{"formula": "amorphous InGaZnO4 with a low mass density of 5.24 g cm⁻³", "case": "O atom (neighbours Zn at 1.86 Å (which has 4 O), Zn at 1.95 Å (4 O), In at 2.05 Å (5 O); 2.39 Å from the defect) at interstitial H (charge 0; as H on metal; nearest metals Zn at 1.8 Å, Ga at 3.1 Å, Zn at 3.2 Å, In at 3.2 Å and In at 3.3 Å)", "xc": "r²SCAN", "remark": "a learned potential made the glass; this form is never the stable one in HSE06", "spin-up minus spin-down s-electron count in the atomic PAW sphere [electrons]": 0.007, "p-projected spin density integrated over the atomic PAW sphere [electrons]": 0.137}